First-principles data

At the PBEsol level, a TiO2/SnO2 superlattice (anatase structure, (100) orientation) (period of 2 + 2 cation planes, relaxed to zero stress) (remark: not checked against measurements) shows an energy relative to 0.5 anatase TiO2 + 0.5 rutile SnO2 of 182.7 meV per formula unit.